Ru self-diffusion along the coincidence interface of Ru(0001) with β-Si3N4(0001), domain-matched at 25:3 surface unit cells, 30° twist, Si3N4 carrying strains of 2.6% and 2.6% by RPBE (remark: the same calculation in r2SCAN missed its lab check; an idealized interface) => E_m(Ru_i) along [2-1-10], self-interstitial 2.20 eV, E_m(Ru_i) along [01-10], self-interstitial 2.20 eV